Compound & Symmetry & Case & Theory & Remark & Result \\
\hline
aluminum nitride & - & S_N-N_i & HSE06 & the host may rearrange around S_N–N_i(-2) & (0/2-) transition level above the valence band 4.53 eV; (0/2-) transition level below the conduction band 1.07 eV \\
CrB-type vanadium monoboride & - & isolated Si impurity & r2SCAN & it replaces B; with a chemical potential of -1.53 eV for the replaced atom & enthalpy of solution from the pure element 0.77 eV \\
monoclinic zirconia & P21/c & point defect Ni_i & r2SCAN with HSE06 band edges & further charges may be stable & (3+/2+) triple donor level above the valence band 0.79 eV; (3+/2+) triple donor level below the conduction band 4.42 eV; (2+/+) double donor level above the valence band 2.80 eV; (2+/+) double donor level below the conduction band 2.41 eV; (+/0) donor level above the valence band 3.83 eV; (+/0) donor level below the conduction band 1.38 eV \\
Ag2VO(P2O7) & P21/c & (100)-oriented surface, top layer O (out of AgO), then Ag (out of AgO) and OP, from the bulk band edges & r2SCAN+U & - & E_vac − E_VBM 6.81 eV \\